Simulation summary

[HSE06@PBE] perovskite ZrBaS3, (100)-oriented surface, 14.2 Å film: calculated E_gap = 2.4 eV [observed: bulk ZrBaS3 (perovskite, Pnma): band gap 1.73 eV (direct, UV-Vis and photoluminescence)]
[r²SCAN] diamond cubic Si (space group Fd-3m): calculated E_gap = 0.8 eV [observed: band gap 1.11 eV (cubic)]
[PBEsol] wolframite WNiO4, (001)-oriented surface, 7.4 Å film: calculated E_gap = 0.3 eV [observed: bulk WNiO4 (wolframite, P2/c): band gap 2.97 eV]
[r2SCAN+rVV10] rhombohedral NbHfCN (space group R3m, no. 160), (11-20)-oriented surface, 9.4 Å film: calculated E_gap = 0.0 eV